- Ge2SnSi3C6 [P1]: r2SCAN meta-GGA electron effective mass m* 0.34 m₀
- Bi2Sr4O [P21/m], Bi_i^{0} defect, 28-site supercell: HSE06 hybrid DFT largest atomic shift in the host crystal 1.034 angstrom